Calculated properties

TiGeSi4N8 (I-4) by GGA-PBE → atomic volume 11 A^3/atom